Calculated properties

Crystal & System & Functional & Remark & Fermi contact term of the ⁶⁹Ga nucleus [MHz] & ⁶⁹Ga principal hyperfine coupling (smallest in magnitude) [MHz] & ⁶⁹Ga HFC tensor principal value of intermediate magnitude [MHz] & ⁶⁹Ga hyperfine coupling A$_{zz}$ (largest-magnitude principal value) [MHz] \\
\hline
amorphous InGaZnO4 & Ga atom (neighbours O at 1.79, 1.83 and 1.88 Å; nearest metal Zn at 2.91 Å; 1.81 Å from the defect) at an O vacancy (charge +1; the missing O was bonded to 1 In, 1 Ga and 1 Zn; nearest metals Ga at 1.8 Å, In at 2.1 Å, Zn at 2.7 Å, Zn at 3.0 Å and Ga at 3.4 Å) & DFT (r2SCAN) & not checked against measurements; a learned potential made the glass; this method's Ga and In couplings were 30 to 70% too small in two measured radicals; the isotropic part lacks core polarization; this form is never the stable one in HSE06 & 792 & 748 & 753 & 875 \\
am-Ga$_2$O$_3$ & Ga atom (neighbours O at 1.89, 1.90, 1.93, 1.96 and 1.99 Å; nearest metal Ga at 2.94 Å; 4.72 Å from the defect) at an O vacancy (charge +1; the missing O was bonded to 3 Ga; nearest metals Ga at 1.7 Å, Ga at 1.9 Å, Ga at 2.5 Å, Ga at 3.0 Å and Ga at 3.5 Å) & DFT (r2SCAN) & not checked against measurements; a learned potential made the glass; this method's Ga and In couplings were 30 to 70% too small in two measured radicals; the isotropic part lacks core polarization; this form is never the stable one in HSE06 & 60.6 & 57.0 & 57.7 & 67.0 \\
non-crystalline Ga-Zn oxide of metal composition Ga:Zn = 5:1 & Ga atom (neighbours O at 1.85, 1.87, 1.88 and 1.89 Å; nearest metal Ga at 2.89 Å; 3.44 Å from the defect) at an O vacancy (charge +1; the missing O was bonded to 3 Ga; nearest metals Ga at 1.8 Å, Ga at 1.9 Å, Ga at 2.5 Å, Zn at 3.1 Å and Ga at 3.4 Å) & DFT (r2SCAN) & not checked against measurements; a learned potential made the glass; this method's Ga and In couplings were 30 to 70% too small in two measured radicals; the isotropic part lacks core polarization; this form is never the stable one in HSE06 & 101 & 98.0 & 100 & 106 \\